Task: estimate the PBEsol on rescaled r²SCAN geometries result for F trapped at a vacancy of Ta in TaTiN$_{2}$ [I4$_{1}$/amd, tetragonal] (F next to 6 N and 2 Ta and 1 Ti, one Ti atom moved from its own site to a site of Ta) (remark: not checked against measurements; the real crystal is probably full of vacancies, unlike this ideal one; the lone vacancy reconstructs, with one Ti atom moved from its own site to a site of Ta).
Answer: E$_{b}$ of interstitial F to the vacancy (no ZPE, E$_{b}$ > 0 for attraction) 2.08 eV and F–vacancy binding energy (relative to interstitial F, positive for attraction, with r2SCAN ZPE correction) 2.08 eV